When holes in huntite-type B4O12Sc3Y is calculated with HSE06 + spin-orbit coupling, the maximum power factor per unit relaxation time (PF/τ) at 300 K is 8.9 ×10¹⁰ W/(m K² s), the maximum power factor per unit relaxation time (PF/τ) at 600 K is 17 ×10¹⁰ W/(m K² s) and the maximum power factor per unit relaxation time (PF/τ) at 900 K is 21 ×10¹⁰ W/(m K² s).